Simulation summary

interstitial oxygen near the interface between amorphous Al2O3 and the underlying amorphous InGa3Zn2O8, 3.6 Å into the amorphous Al2O3 from interface 1, bonded to 1 Al + 1 O at charge +1, bonded to 4 Al at charge -2, Fermi level at the VBM of amorphous InGa3Zn2O8, against O2 molecules by DFT-HSE06 (remark: one site in one model; not checked against measurements) => formation energy (q = +1) 0.17 eV, formation energy (q = 0) 1.17 eV, formation energy (q = -1) 3.43 eV, formation energy (q = -2) 5.49 eV
Si (Fd-3m), interstitial Ru at the perfect screw dislocation, Burgers vector 1/2⟨110⟩, line along ⟨110⟩, core structure: glide set, reconstructed with a double period, one defect per 15.4 Å of line by HSE06 on r2SCAN geometries (remark: the same calculation in r2SCAN missed its lab check) => defect–dislocation interaction energy at defect charge q = 0, with attraction counted as positive 0.95 eV
elementary step SiCl2CH3* + * → CH3* + SiCl2* on Si-terminated Mo5Si3(110) by rev-vdW-DF2 (remark: this method missed its lab check) => E_TS − E_IS, with the adsorbed reactant as initial state 1.21 eV
low-density a-InGaZnO4 (ρ = 4.75 g/cm³), O atom (bonded to 1 In, 1 Ga and 1 Zn; 3.92 Å from the defect) at interstitial H (charge +1; as a hydroxyl; nearest metals Ga at 2.4 Å, Zn at 2.6 Å, In at 2.7 Å, Ga at 3.2 Å and Zn at 3.3 Å) by DFT-r2SCAN (remark: not checked against measurements; a learned potential made the glass; includes a lasting rearrangement of the glass; without the cell's charged background, about 0.2 eV higher per unit of positive charge; with the core hole its sign may differ) => ΔE_B(O 1s, initial state) with respect to the pristine-film O average -0.22 eV, defect-induced initial-state shift in the O 1s binding energy of the same atom 0.01 eV
bare Cu(111), Mo atom (in F5Mo; bonded to 5 F, and to Cu of the surface) of the adsorbed product of the step MoF6 → MoF5* + F*, coverage 1.14 per nm² by r2SCAN on r2SCAN+rVV10 geometries (remark: may be in another magnetic state; the product may have lower forms) => atoms-in-molecules (AIM) charge on Mo in the ground state 2.26 e, QTAIM charge of Mo in the presence of the core hole, including the hole's charge 1.95 e, ground-state μ_spin(Mo) 0.01 μB, local spin moment m_s(Mo) with the core hole present 2.04 μB, increase in the adsorbate's Bader electron population with the core hole (an overestimate of the charge transfer) 1.20
V2N (P-31m), interstitial Au by PBEsol on r2SCAN geometries (remark: not checked against measurements) => dissolution energy of Au, referenced to bulk Au 6.24 eV
Pd2Si (P-62m, hexagonal), cleavage on the (10-10) plane, Fe2P-type structure, cut between atomic planes 1.49 Å apart, with Pd and Si outermost on one side and Pd on the other by r2SCAN+rVV10 on r2SCAN geometries (remark: not checked against measurements; may depend on the slab's thickness; the slab may have begun to change phase, so it may depend on the thickness) => relaxed work of separation W_sep in the 1×1 surface cell (both surfaces combined) 3.71 J/m^2
HfZrO4 (Pc), W on Hf's site next to interstitial H, polar orthorhombic phase, Hf and Zr in alternate (001) planes, charge 0, spin 1/2, about C1 symmetry, nucleus: Zr with 7 O at 2.04 to 2.26 Å, 3.49 Å from the atom with the most spin by DFT-HSE06 => integrated spin magnetization in the atom's Voronoi volume 0.003 electrons, PAW-sphere s spin population of the atom 0.002 electrons, N_d↑ − N_d↓ in the atom's PAW sphere 0.002 electrons